First-principles data

Formula; Symmetry; Case; Theory; Remark; Result; experiment
aqueous complexation reaction [Rh(H2O)6]³⁺ + C2H4NO2⁻ = [Rh(C2H4NO2)(H2O)4]²⁺ + 2 H2O; -; ligand, in any protonation state: glycinate; ωB97M-V/SMD//B3LYP-D4 with 12 explicit outer waters plus a DLPNO-CCSD(T) correction found without them; "the same calculation in ωB97M-V/SMD missed its lab check; the method's mean absolute error on like measurements is 2.3 log units; a structure keeps a stray imaginary mode"; log10 of the complex formation constant at 25 °C 22.8; -
clean, distorted cubic TaN(100) surface; -; "C atom (bonded to 3 H and Si; one of 3 alike) of intact adsorbed SiHMe3, at a coverage of 0.65/nm²"; r2SCAN on r2SCAN+rVV10 geometries; "the thin slab distorts; the surface is metastable, as it has a lower form; at best metastable, as a reacted form is lower; the hole is probably overscreened in this small cell"; "C Bader charge (core-hole state, incl. hole charge) -1.47 e; Bader electron gain ΔN of the adsorbate in response to core ionization (overestimates the transferred charge) 0.41"; -
CH3 adsorbed on the Al-terminated Al3Ti(110) surface pre-covered by 10.0 Cl nm⁻²; -; supercell area of 1.4 nm²; rev-vdW-DF2; "the surface itself rearranges; the layer rearranges into a lower form than its reference; an adsorbed state may be short-lived; may include a further rebuilding of the surface"; "nearest surface Al distance from adsorbate C 1.98 Å; intra-adsorbate C–H bond length 1.10 Å"; -
GeAsSe; Pnna; interstitial Au atom; HSE06; "a lower state may be missing; a charge may not be stable; a further charge may be stable; this method missed its lab check"; lowest stable charge state -1 e; -
bare monoclinic ZrO2(-111); -; N atom (bonded to 2 C and Si) of intact adsorbed SiH3(NiPr2), coverage 0.75 per nm²; HSE06 ΔSCF on r2SCAN+rVV10 geometries; not checked against measurements; N 1s core-level shift with respect to gaseous SiH3(NiPr2) (its N bound to 2 C and Si) -0.68 eV; -
H(ads) on the Pt (111) facet; -; H adlayer at 10.6 at./nm² (5 at./cell), energetically preferred site of the most weakly held atom, rest of the layer still on the surface; rev-vdW-DF2; -; "maximum displacement d_max of any host atom in response to all H in the supercell 0.08 Å; energy cost of the host-lattice distortion caused by all H atoms in the cell together 0.08 eV"; -
cristobalite-like GeSe2; I-42d; interstitial Pt atom; HSE06; "a lower state may be missing; a further charge may be stable; this method missed its lab check"; "most positive stable charge state 2 e; lowest stable charge state -2 e"; -
the reaction Mo((CH3)3CN)2Cl2* + B* → Mo((CH3)3CN)2Cl* + BCl* on Mo(110) precovered with 24.0 B per nm²; -; 1.75 nm² cell; optB88-vdW//rev-vdW-DF2; "the same calculation in rev-vdW-DF2 missed its lab check on clean surfaces' barriers; an adsorbed state may be short-lived; the barrier may be far too high, as the path may not begin at the reactant's lowest pose; the search may have missed a lower arrangement of the layer"; ETS − EIS, with the reactants adsorbed separately as the initial state 2.95 eV; -
zinc selenide (ZnSe); -; In-on-Zn substitution, defect charge +1, concentration 1e20 cm⁻³, carrier-phonon scattering not included; HSE06 (partly with r2SCAN force constants) + T-matrix and Boltzmann transport; "the same calculation in r2SCAN missed its lab check on dopants that give free carriers; the defect's scattering is probably a little low"; LTC at room temperature with the defect modelled solely by changes in interatomic force constants 16.6 W m⁻¹ K⁻¹; -
an extra Ir atom in amorphous SiOₓ with x = 1.75; -; Fermi level at mid-gap; HSE06 on r2SCAN geometries; "not checked against measurements; the glass is a bond-switching model; no lower charge was tried"; thermodynamically stable charge state -1 e; -
a-Si3N4 terminated by F (4.3 nm⁻²) and NH (4.3 nm⁻²); -; "C atom (bonded to 3 H and Ga; one of 3 alike) of intact adsorbed GaMe3, at a coverage of 0.86/nm²"; r2SCAN ΔSCF on r2SCAN+rVV10 geometries; "its lab check passed, but had no case like this; one small patch, and a learned potential made the glass; the surface is metastable, as it has a lower form"; C 1s BE (vs. E_vac of the adsorbate-free surface, one-point calibration to experiment) 287.92 eV; -
hydrogen-passivated Ge(100)-2×1 surface with one hydrogen atom on each dimer atom; -; etch step (*Ge)2(*GeH)GeH + Br(g) → (*Ge)2(*GeH)Ge• + HBr(g) (Br• taking H), cell area 1.28 nm²; r2SCAN+rVV10; the path is probably at a poor site; post-reaction outward dipole of the simulation cell minus that of the pre-reaction surface (any gas-phase product excluded) -0.02 e Å; -
the transition state of the gas-phase protolysis GeH4 + HBr → GeH3Br + H2; -; singlet path; ωB97X-D3(BJ); -; "length of the breaking Ge–H bond 1.83 Å; Ge-H Mayer bond order (breaking bond) 0.35; length of the breaking H–Br bond 1.94 Å; H-Br Mayer bond order (breaking bond) 0.24; bond-forming Ge···Br distance 2.81 Å; MBO of the forming Ge–Br bond 0.46"; -
magnesium oxide (MgO); -; Re-on-Mg substitution, defect charge -1, concentration 1e20 cm⁻³, carrier-phonon scattering not included; PBEsol (partly with r2SCAN force constants) + T-matrix and Boltzmann transport; "the same calculation in r2SCAN missed its lab check on dopants that give free carriers; the defect's scattering is probably a little low"; "⟨τph-def⁻¹⟩ at 2 THz 7.9 ns⁻¹; ⟨τph-def⁻¹⟩ at 3 THz 79 ns⁻¹; ⟨τph-def⁻¹⟩ at 4 THz 410 ns⁻¹; ⟨τph-def⁻¹⟩ at 6 THz 220 ns⁻¹; ⟨τph-def⁻¹⟩ at 8 THz 120 ns⁻¹; ⟨τph-def⁻¹⟩ at 12 THz 140 ns⁻¹"; -
hafnium zirconium oxide (HfZrO4); Pc; Pt-on-Hf substitution, polar orthorhombic phase, Hf and Zr in alternate (001) planes, charge +1, spin 1/2, about C1 symmetry, nucleus: O with 2 Zr at 2.05 to 2.15 Å and 1 Hf at 2.14 Å, 2.9 Å from the atom with the most spin; r2SCAN on HSE06 geometries; in a test radical the isotropic part was over 25% off the all-electron value; "Fermi contact hyperfine coupling a_iso of ¹⁷O -3.15 MHz; ¹⁷O anisotropic hfi parameter (A∥ − a)/2 -2.35 MHz"; -
rutile SnO2; -; C-on-O substitution, total spin moment of 0 μB in the 0 charge state and 1 μB in the -1 charge state; HISS + one-dimensional multiphonon theory with HSE06 coupling; "one charge is never the lowest (negative U); a lower electronic state was found; other routes probably dominate; such values missed their lab check badly, and real capture can be far faster"; "electron capture cross-section σn at room temperature via direct multiphonon emission, defect charge q = 0 before capture 1.1e-19 cm²; direct non-radiative multiphonon capture cross-section for holes at room temperature, defect initially in charge state -1 2.8e-22 cm²"; -
CH2NCH2* → CH2NCH* + H* on Al/Cu-terminated η2-CuAl(001) (axes b < c < a); -; -; harmonic transition-state theory on r2SCAN+rVV10//rev-vdW-DF2; "the same calculation in rev-vdW-DF2 missed its lab check on barriers; only an estimate, as no saddle converged"; "base-10 logarithm of the forward reaction rate constant in s⁻¹ at 200 °C 4.4; base-10 logarithm of the forward reaction rate constant in s⁻¹ at 300 °C 5.9; base-10 logarithm of the forward reaction rate constant in s⁻¹ at 400 °C 7.0; log10 of the reverse reaction rate per site in s⁻¹ at unit coverages and 300 °C 9.8"; -
amorphous indium gallium zinc oxide with an atomic ratio of In:Ga:Zn = 3:1:1; -; "In atom (bonded to 5 O; 3.32 Å from the defect) at an O vacancy with one H 2.7 Å away (charge -1; as H on metal; the missing O was bonded to 2 In and 1 Ga; the metals nearest to the vacant site are In at 1.5 Å, Ga at 1.7 Å, In at 2.9 Å, Zn at 3.2 Å and In at 3.3 Å)"; LAK on r2SCAN geometries; "such values missed their lab check, which had only other elements; a learned potential made the glass; metals trap two of the electrons, and in HSE06 such forms are almost never as stable as charge +1; includes a lasting rearrangement of the glass"; ¹¹⁵In NMR quadrupolar coupling parameter C_Q 153 MHz; -
an extra He atom in amorphous WN; -; in one cell, at the highest saddle of the easiest endless path, with nearby atoms W 1.90, W 2.03, N 2.11, N 2.17 Å away, without zero-point energy; PBEsol on rescaled r2SCAN geometries; "not checked against measurements; for H in metallic glasses such barriers are mostly above the measured ones; a learned potential made the glass"; "Q_perm per atom, from He gas 4.44 eV; Ea for diffusion 3.65 eV"; -
O/Al(111) at a coverage of 21.8 atoms/nm²; -; recoil ejection of O from the surface, outermost O atom with 3 O-Al bonds to the surface, recoil along the outward surface normal, 0.83 nm² cell, 0 K; r2SCAN; -; "mean length of its O-Al bonds to the surface before the kick 1.80 Å; q_Bader of the kicked O (before the kick) -1.64 e; average Bader charge on the bonded Al neighbours prior to recoil 2.47 e"; -
clean Ru(0001); -; band of the scissor of CH2 bonded to C and three Ru (one mode per cell) at the reacting site before the step ZnEt* → Zn* + Et* (earlier: ZnEt2 dissociates at its bond to Et), 1.0 nm² surface cell; rev-vdW-DF2; such values missed their lab check in r2SCAN+rVV10; vibrational frequency in the harmonic approximation 1147 cm^-1; -
titanium nitride (Ti2N); P42/mnm; vacancy-assisted Ir migration, substitutional on the Ti site, paired with V_Ti; optB86b-vdW on r2SCAN geometries; "not checked against measurements; activation energies built on it missed their lab check"; "migration energy in the (001) plane 2.22 eV; upper bound on the barrier to 3D long-range migration, Em 2.25 eV; E_saddle,max (solute hops) − E_min (solute–vacancy pair) 2.17 eV"; -
rhodium silicide (RhSi); Pnma; interstitial Ir atom; PBEsol on r2SCAN geometries; "not checked against measurements; it pushes an atom of Rh off its site"; dissolution energy of Ir, referenced to bulk Ir 3.06 eV; -
gallium phosphide (GaP); -; Sn-on-P substitution, most favourable atomic arrangement for each defect charge; HSE06; "the spin is unsure; not checked against measurements"; "(+/0) donor level above the valence band 0.20 eV; pressure coefficient of the (+1/0) charge transition level with respect to the valence band edge -7 meV/GPa; d[EC − ε(+1/0)]/dP -13 meV/GPa"; GaP (zincblende, F-43m): defect level below the conduction band = 65 meV (for Sn, donor)
reaction Hf(HN(CH3)2)(N(CH3)2)(NH2)(Cp)* → Hf(N(CH3)2)(NH2)(Cp)* + HN(CH3)2* on Hf/N-terminated HfN(100); -; -; r2SCAN+rVV10//rev-vdW-DF2; this method puts whole depositions too far uphill; reaction energy with each species adsorbed separately -0.51 eV; -
non-crystalline In-Zn oxide of metal composition In:Zn = 1:5; -; Zn atom (bonded to 4 O at 1.98 to 2.04 Å), defect-free quenched configuration #3; r2SCAN; "such values missed their lab check; a learned potential made the glass"; "⁶⁷Zn quadrupole coupling C_Q (eQV_zz/h) 21.8 MHz; asymmetry parameter of the nuclear quadrupole interaction 0.63"; -
FeAl; Pm-3m; in tension along [110], other stresses relaxed; r2SCAN; "a lower, probably false magnetic state was set aside; run without spin, though a magnetic state lies lower at the highest stress; past the first instability in r2SCAN"; "relative change in volume ΔV/V0 under 7.5% tensile strain 4.5 %; relative change in volume ΔV/V0 under 10% tensile strain 6.2 %; relative change in volume ΔV/V0 under 12.5% tensile strain 8.1 %; relative change in volume ΔV/V0 under 15% tensile strain 10.0 %; relative change in volume ΔV/V0 under 17.5% tensile strain 11.9 %; relative change in volume ΔV/V0 under 20% tensile strain 13.9 %"; -
polar orthorhombic (Pca21) Hf0.5Zr0.5O2 with Cr on 18.8% of the cation sites and compensating vacancies on 4.69% of the O sites; -; stress-free, one quasi-random Hf13Zr13Cr6O61 cell, uniform polarization reversal through the tetragonal structure; LDA; "not checked against measurements; an electronic state is unsure; the tetragonal structure is no minimum here, so the path may pass by others"; "energy offset of the reversed-polarization state from the starting state, without dopant migration 62.5 meV per formula unit; Ps along c (ΔP/2) 41.5 μC cm⁻²"; -
gas-phase dissociative electron attachment e⁻ + HfCl4(NCMe) → HfCl3(NCMe)⁻ + Cl; -; NCMe: acetonitrile; r2SCAN-D4//ωB97X-D3(BJ); not checked against measurements; thermochemical threshold at 0 K 1.90 eV; -
GaN:Mg,Zr (8.33 and 8.33 cat%, respectively), layered hexagonal structure with the layers fixed flat; -; in-plane lattice fixed to that of wurtzite (0001) at -2% biaxial strain, one Ga40Mg4Zr4N48 special quasirandom structure; HSE06 on r2SCAN+rVV10 geometries; not checked against measurements; energy difference from the wurtzite film, E − E_film(wurtzite) 537.9 meV per formula unit; -
MgZnO2 (Pmc21) with Si replacing 12.5% of the Mg atoms, i.e. 2.6×10²¹ Si atoms per cm³; -; long-range-ordered alloy, regularly spaced neutral dopants, constrained to the pristine r2SCAN cell, no SO coupling; HSE06 on r2SCAN geometries; not checked against measurements; "band velocity at the Fermi surface normalized to the undoped band's (corrected for the dopant array's band folding) 0.90; spectral weight of the unfolded band at the Fermi surface 85 %; fraction of the band's weight on silicon at the Fermi surface 1.4 %; site-projected band weight at the Fermi surface (replaced atom, before doping) 1.0 %"; -
substitutional Pd on the Ta site in amorphous Ta50C25N25; -; site average; RPBE on r2SCAN geometries; "not checked against measurements; a learned potential made the glass; some hops differ from the host atom's; only 2 sites gave a value; sites were chosen for an easy hop of the host's atom"; solute–vacancy binding energy for an adjacent Ta vacancy (positive = attraction) -0.37 eV; -